We ran r2SCAN on W substituting for Al at the Σ5 (310)[001] symmetric tilt grain boundary in θ-CuAl2 (1.1 solute atoms per nm²) (remark: not checked against measurements; may include another fault beside the boundary) and found that its segregation energy from the same sort of site in bulk CuAl2 (negative if bound) (most stable site) is -0.55 eV.